DFT results

At the HSE06+BSE level, Mg3SSe2 (No. 71) shows a BSE refractive index at 589 nm of 2.672.
At the HSE06+BSE level, AgAlO2 (P63/mmc) shows a BSE refractive index at 589 nm of 2.480.
According to HSE06+BSE, YSc2GaN4 (No. 25) has a BSE refractive index at 589 nm of 2.654.
According to HSE06+BSE, Mg5ZnO6 (No. 123) ((001) biaxial strain, ε = +3%) has a BSE refractive index at 589 nm of 1.883.
According to HSE06+BSE, Zn2Sn2GeO8 (No. 5) has a BSE refractive index at 589 nm of 2.028.
According to HSE06+BSE, 10H-silicon carbide (No. 156) ((10-10) biaxial strain, ε = +0.5%) has a BSE refractive index at 589 nm of 2.648. In experiments on unstrained SiC (phase not stated), the refractive index is 2.68 (average).
At the HSE06+BSE level, Mg3ZnO4 (No. 12) (P = 3 GPa) shows a BSE refractive index at 589 nm of 1.917.
According to HSE06+BSE, LuAlO3 (R-3c) has a BSE refractive index at 589 nm of 2.036. Experiment gives LuAlO3 (Pnma) a refractive index of 1.94 (single crystal, at 365 nm, Ce-activated).
According to HSE06+BSE, TeO2 (C2) has a BSE refractive index at 589 nm of 2.585. Measurements on TeO2 (phase not stated) find a refractive index of 2.35 (visible).
At the HSE06+BSE level, rhombohedral BiAlO3 (No. 161) ((11-20) biaxial strain, ε = +2.4%) shows a BSE refractive index at 589 nm of 2.481.
At the HSE06+BSE level, CaAl2S4 (calcium thioaluminate) (No. 111) shows a BSE refractive index at 589 nm of 2.209.
According to HSE06+BSE, AlBN2 (No. 26) ((100) biaxial strain, ε = -3.6%) has a BSE refractive index at 589 nm of 2.249.
According to HSE06+BSE, AlGaSb2O8 (No. 3) ((001) biaxial strain, ε = +0.5%) has a BSE refractive index at 589 nm of 2.040.
At the HSE06+BSE level, YScGeO5 (No. 15) shows a BSE refractive index at 589 nm of 2.055.
At the HSE06+BSE level, Ruddlesden-Popper Ba2ZrO4 (P = 6 GPa) shows a BSE refractive index at 589 nm of 2.175.
At the HSE06+BSE level, BaPbF4 (P4/mmm) shows a BSE refractive index at 589 nm of 1.851.
According to HSE06+BSE, HfGeO4 (hafnium germanate) (No. 141) has a BSE refractive index at 589 nm of 2.013.
At the HSE06+BSE level, CsLuO2 (No. 194) shows a BSE refractive index at 589 nm of 2.039.
At the G0W0+BSE level, Sc2ZnSnO6 (No. 146) (uniaxial strain ∥ [0001]: +2%) shows a BSE refractive index at 589 nm of 2.116.
According to HSE06+BSE, RaSrBr4 (No. 166) ((0001) biaxial strain, ε = +1%) has a BSE refractive index at 589 nm of 1.958.
At the HSE06+BSE level, SrMgSSe (No. 160) shows a BSE refractive index at 589 nm of 2.561.
At the G0W0+BSE level, Ga2O3 (gallium oxide) (No. 148) (in the Al2O3 lattice) shows a BSE refractive index at 589 nm of 1.926. Experiment gives unstrained Ga2O3 (C2/m) a refractive index of 1.93.
At the HSE06+BSE level, NaLuO2 (No. 194) shows a BSE refractive index at 589 nm of 1.995.
At the HSE06+BSE level, MgZnO2 (No. 123) (uniaxial strain ∥ [110]: +3%) shows a BSE refractive index at 589 nm of 2.044.
At the HSE06+BSE level, InAl2BN4 (P-42m) (at 5 GPa) shows a BSE refractive index at 589 nm of 2.413.
At the HSE06+BSE level, K3TeF (No. 221) shows a BSE refractive index at 589 nm of 2.267.
At the HSE06+BSE level, CdHfO3 (cadmium hafnate) (No. 148) ((10-10) biaxial strain, ε = +2.4%) shows a BSE refractive index at 589 nm of 2.207.
At the HSE06+BSE level, KPN2 (No. 227) (in the RbPN2 lattice) shows a BSE refractive index at 589 nm of 2.032.
According to HSE06+BSE, SrSnO3 (strontium stannate) (No. 63) (uniaxial strain ∥ [100]: -1.6%) has a BSE refractive index at 589 nm of 2.035.
According to HSE06+BSE, PbTa2O6 (P4/mmm) (+2.25% uniaxial strain along [001]) has a BSE refractive index at 589 nm of 2.509.
At the HSE06+BSE level, CsRbNa2S2 (No. 99) shows a BSE refractive index at 589 nm of 2.253.
At the HSE06+BSE level, KLuO2 (P63/mmc) shows a BSE refractive index at 589 nm of 1.976.